Calculated properties

Within G0W0@r2SCAN, with the vacuum from r2SCAN, the (112) surface of Y₃AlO₆ (space group P2₁/c, #14) is found to have a G0W0 electron affinity of the most stable surface of 0.54 eV and an E_vac − E_VBM (G0W0, lowest-energy surface) of 7.86 eV.